DD-r²SCANH with spin-orbit coupling gives Bi(N3)3 in P-1 a theoretical electronic band gap of 3.28 eV. hybrid DFT (HSE06) gives orthorhombic Dy2CN3Cl in #65 (remark: 4f levels left out) a theoretical electronic band gap of 2.87 eV.